Simulation summary

* (100) PtIrTiMg surface in #119, 8.3 Å slab: r2SCAN+SOC calculated energy band gap 0.00 eV